DFT results

RPBE run on C substitution for Si at the (011) TB in MnP-type NiSi, solute concentration at the boundary of 1 atom/0.66 nm² (remark: not checked against measurements) finished: segregation energy from a substitutional site in bulk NiSi (negative if bound) (most stable site) = -0.32 eV
HSE06-D3(BJ)//r²SCAN+rVV10 run on hydroxylated m-ZrO2(-111) surface (4.5 bridging OH/nm²), tetrakis(dimethylamido)hafnium adsorbed on a full inhibitor layer of bis(dimethylamino)dimethylsilane (bound by SiMe2(NMe2)2 + H* → SiC4H12N* + C2H7N; 2.3 per nm²), less one molecule per cell,, 1.33 nm² supercell (remark: not checked against measurements) finished: molecular adsorption energy (negative if bound) = -2.10 eV
HSE06 on r²SCAN geometries run on amorphous InGaZnO4 of low density (5.24 g/cm³), Zn atom (bonded to 4 O at 1.90 to 2.06 Å), defect-free, quenched sample 2 (remark: such values missed their lab check; a learned potential made the glass) finished: quadrupole coupling C_Q of ⁶⁷Zn = -21.0 MHz
ωB97M-V//ωB97X-D3(BJ) run on TeO(OH) + OH⁺ product channel in the gas-phase dissociation of TeO(OH)2⁺ (remark: not checked against measurements) finished: dissociation energy at 0 K = 6.16 eV
CCSD(T)//PBE0-D3(BJ) run on gas-phase reaction Ni(CH2CHCH2)Cp → Ni(CH2CHCH2) + Cp (remark: not checked against measurements; a large T1 diagnostic) finished: reaction enthalpy at 298 K = 445.3 kJ/mol
r²SCAN+rVV10 run on a-Si3N4 with 4.3 NH2/nm² and 4.3 NH/nm², reaction N-H* + Ru(tmm)(CO)3 → N-Ru(CO)3(tmm·H)* (Ru(tmm)(CO)3 = tricarbonyl(trimethylenemethane)ruthenium) at a full inhibitor layer of methanesulfonic acid (bound by MeSO3H + NH2* → CH3SO3* + NH3; 3.4 per nm²), 1.16 nm² supercell (remark: not checked against measurements; its edge-sharing tetrahedra may be unusually reactive; one patch of a glass that a learned potential made; the slab has a lower form) finished: reaction energy (from the separated reactants to the adsorbed products) = 0.77 eV
transition-state theory on rev-vdW-DF2//r²SCAN+rVV10 run on hydroxylated α-cristobalite SiO2(101) with 4.9 single silanols per nm², reaction O-WCl4* + GeH4 → O-WHCl3* + GeH3Cl (ligand swap with a co-reactant; following O-H* + WCl5 → O-WCl4* + HCl; the grafted W is bonded to one O and one OH of the surface), 1.63 nm² surface cell (remark: not checked against measurements) finished: log10 of the rate of crossing the barrier in s⁻¹ (from the gas at 1 Torr, per free site, 100 °C) = -6.8, log10 of the rate of crossing the barrier in s⁻¹ (from the gas at 1 Torr, per free site, 200 °C) = -4.7, log10 of the rate of crossing the barrier in s⁻¹ (from the gas at 1 Torr, per free site, 300 °C) = -3.3, log10 of the rate of crossing the barrier in s⁻¹ (from the gas at 1 Torr, per free site, 400 °C) = -2.3, log10 of the rate constant of crossing the barrier in s⁻¹ (from the adsorbed state, 100 °C) = -0.2, log10 of the rate constant of crossing the barrier in s⁻¹ (from the adsorbed state, 200 °C) = 2.5
rev-vdW-DF2 run on Cu(100) (clean surface), ordered monolayer of the thiol C6H6S (R-SH → RS* + ½ H2, R = phenyl), packing density 5.26 molecules/nm², 2 per supercell (remark: without the metal adatoms that real thiolates bind) finished: mean number of bonds to the surface = 4 per molecule, mean bond length from the molecule's S to the surface's Cu = 2.35 Å
RPBE on r²SCAN geometries run on Si at an Ta site in a-Ta50Si20N30, averaged over sites (remark: not checked against measurements; a learned potential made the glass) finished: substitution energy (against bulk Si and bulk Ta) = 1.43 eV
binary-encounter-Bethe (BEB) theory on Hartree-Fock orbitals with an ωB97M-V threshold run on gaseous TaCl2(OEt), name: dichloro(ethoxo)tantalum (remark: not checked against measurements; Hartree-Fock's electronic state may differ from DFT's; spin-contaminated) finished: electron-impact ionization rate coefficient (Maxwellian electrons, kT = 2 eV) = 1e-15 m³/s, electron-impact ionization rate coefficient (Maxwellian electrons, kT = 3 eV) = 5.4e-15 m³/s, electron-impact ionization rate coefficient (Maxwellian electrons, kT = 5 eV) = 2.7e-14 m³/s, electron-impact ionization rate coefficient (Maxwellian electrons, kT = 10 eV) = 1.3e-13 m³/s
r²SCAN+rVV10//rev-vdW-DF2 run on the reaction MoO(OH)Br2* → MoO2Br2* + H* on Mo(321) (remark: this method puts whole depositions too far uphill) finished: reaction energy (each species adsorbed separately) = -1.13 eV
rev-vdW-DF2 run on reaction Ru(tmm)(CO)* → Ru(tmm)* + CO* on Al-terminated RuAl(100), tmm: trimethylenemethane (remark: this method puts whole depositions too far uphill) finished: reaction energy (each species adsorbed separately) = 1.40 eV
r2SCAN run on an extra Ag atom in amorphous SiO2, charge +1, mean over cells' lowest sites (remark: this method missed its lab check; a learned potential made the glass) finished: distance from Ag to its nearest atom = 2.39 Å
r²SCAN-D4//ωB97X-D3(BJ) run on gaseous Zr(OH)2, name: dihydroxozirconium (remark: not checked against measurements; a ground state's spin is unsure; not a one-electron transition, so may not be a spectrum's first strong band) finished: vertical ionization energy = 6.51 eV
r2SCAN run on amorphous indium gallium zinc oxide with an atomic ratio of In:Ga:Zn = 3:2:1, Ga atom (bonded to 4 O; 3.86 Å from the defect) at an O vacancy holding one H (charge +1; as H on metal; the missing O was bonded to 2 In and 2 Ga; nearest metals In at 2.0 Å, Ga at 2.3 Å, In at 2.3 Å, Ga at 2.4 Å and In at 2.9 Å) (remark: such values missed their lab check; a learned potential made the glass; the sign means little, as η is near 1) finished: quadrupole coupling C_Q of ⁷¹Ga = -15.0 MHz, field-gradient asymmetry η = 0.96
B2GP-PLYP-D3(BJ)//ωB97X-D3(BJ) run on polar dissociation of an isolated TeOBr2 molecule to TeBr2⁺ and O⁻ by electron impact (remark: not checked against measurements) finished: thermochemical threshold energy at 0 K = 10.70 eV